With r²SCAN+rVV10 with HSE06 band edges, we obtain for monolayer BiOI on IrO2(110) (remark: the sheet didn't stay whole; this method failed a lab check: a barrier's change between two contacts, against spectra) a hole injection barrier of 2.027 eV.
Calculations on tetragonal CaHI(001) covered by orthorhombic ScAlN2(110) [wurtzite (10-10)] with r²SCAN+rVV10 with HSE06 band edges yield a valence band step from CaHI to ScAlN2 of 1.58 eV and a conduction band step from CaHI to ScAlN2 of 1.87 eV.
With r²SCAN+rVV10, we obtain for orthorhombic Nb5B6(010)/cubic SrSe(100) a closest atomic contact across the interface of 2.69 Å and a dipole potential step across the interface of 1.60 eV.
With r2SCAN, we obtain for a-HfSiO4 with a crystalline Ru3Pt metal gate (remark: a learned potential made the glass) a separated-electrode WF of 5.197 eV and an unrelaxed interfacial separation energy per unit area of 0.944 J/m².
Calculations on the GeO_x-layered amorphous SiO2/largely crystalline HfO2 stack at a cation areal density of 3.6×10¹⁴ cm⁻² with r2SCAN (remark: a learned potential made the glass; this method failed its lab check) yield a shift in threshold voltage of 0.013 V, an additional thickness of 1.422 Å and an excess energy per cation over the crystalline oxide of 0.408 eV.
Calculations on P212121 BaGeO3(001) on I-42d CdSnAs2(110) with r²SCAN+rVV10 yield an interfacial work of separation of 0.43 J/m², a closest atomic contact across the interface of 2.11 Å and a dipole potential step across the interface of -1.58 eV.
Calculations on the a-B0.9Ba0.1O1.24N0.14/Ga2AsSb insulator-semiconductor interface with dielectric-dependent PBE0 (remark: a learned potential made the glass; this method failed its lab check) yield a calculated forbidden gap width of the dielectric of 8.120 eV.
With r²SCAN+rVV10, we obtain for monoclinic SrBiO3(011)/hexagonal AlN(10-10) an interfacial work of separation of 2.11 J/m², a closest atomic contact across the interface of 1.83 Å and a dipole potential step across the interface of -2.58 eV.
Calculations on TiAl3-type NbGa3(001)/tetragonal WO3(001) with r²SCAN+rVV10 (remark: this method failed a lab check: work of separation) yield an interfacial work of separation of 0.95 J/m².
With r²SCAN+rVV10 with HSE06 band edges, we obtain for tetragonal LaOF(101) contacted by body-centered cubic Nb(111) (remark: this method failed a lab check: a barrier's change between two metals on one substrate) an electron injection barrier of 2.13 eV and a hole injection barrier of 4.26 eV.
With r²SCAN+rVV10 with HSE06 band edges, we obtain for cubic LaP(100) covered by tetragonal AlInAs2(100) [zincblende (110)] a valence band step from LaP to AlInAs2 of -0.95 eV and a conduction band step from LaP to AlInAs2 of 0.37 eV.
With r²SCAN+rVV10 with HSE06 band edges, we obtain for Pnnm FeP2(101) on Fm-3m LiCl(100) a valence band step from LiCl to FeP2 of 3.05 eV and a conduction band step from LiCl to FeP2 of -3.23 eV.
With r²SCAN with HSE06 band edges, we obtain for a-Al2O3 with a largely disordered PbZr metal gate (remark: a learned potential made the glass; doubtful) a hole injection barrier of 4.847 eV.
With r²SCAN+rVV10, we obtain for face-centered cubic Pt(100)/pyrite CuS2(100) an interfacial work of separation of 2.23 J/m², a closest atomic contact across the interface of 2.21 Å and a contact potential difference Φ(Pt) − Φ(CuS2) of 0.55 eV.
With r²SCAN+rVV10 with HSE06 band edges, we obtain for cubic BAs(110) covered by cubic TiCoSb(110) a valence band step from BAs to TiCoSb of -0.48 eV and a conduction band step from BAs to TiCoSb of -0.83 eV.
With r²SCAN with HSE06 band edges, we obtain for AlSb(001) with an Al overlayer (remark: this method failed a lab check: a barrier's change between two contacts on one III–V crystal; this method failed a lab check: a barrier's change between two nitrides or other such compounds on Si or Ge) an electron injection barrier of 0.95 eV and a hole injection barrier of 0.62 eV.